DFT results

wz-ZnO alloyed with Se at an anion fraction of 8.33%, Zn48O44Se4 supercell, cell shape and volume relaxed to zero stress by r²SCAN (remark: not checked against measurements) => longitudinal sound speed along c at open circuit 6.31 km/s
wurtzite AlN with B on 12.5% of the cation sites, stress-free, one quasi-random Al42B6N48 cell by LDA => longitudinal sound speed along c at open circuit 11.18 km/s
wurtzite-phase GaN in which 2.08% vacancies on the cation sublattice are compensated by 2.08% vacancies on the nitrogen sublattice, Ga47N47 supercell, cell shape and volume relaxed to zero stress by PBEsol (remark: not checked against measurements; the gap is narrow, which makes responses unsure) => longitudinal sound speed along c at open circuit 7.65 km/s
wurtzite GaN with Sr on 4.17% of the cation sites and Sn on 4.17% of the cation sites, stress-free, one quasi-random Ga44Sr2Sn2N48 cell by PBEsol (remark: not checked against measurements) => longitudinal sound speed along c at open circuit 7.49 km/s
B-substituted wurtzite AlN (4.17% cation-site substitution), (0001) film, +2% biaxial strain, one Al46B2N48 SQS by r²SCAN (remark: not checked against measurements) => longitudinal sound speed along c at open circuit 10.81 km/s
wurtzite-structure AlN with an overall cation-site Y fraction of 16.7% and the dopants filling adjacent cation layers along c in turn, Al40Y8N48 supercell, cell shape and volume relaxed to zero stress by HSE06 => longitudinal sound speed along c at open circuit 9.40 km/s
wurtzite GaN with Zn on 16.7% of the cation sites and Ti on 16.7% of the cation sites, (0001) film at 0% biaxial strain, one quasi-random Ga32Zn8Ti8N48 cell by r²SCAN (remark: not checked against measurements) => longitudinal sound speed along c at open circuit 7.57 km/s
wurtzite ZnO with Na on 4.17% of the cation sites and In on 4.17% of the cation sites, stress-free, one quasi-random Zn44Na2In2O48 cell by LDA (remark: not checked against measurements) => longitudinal sound speed along c at open circuit 6.33 km/s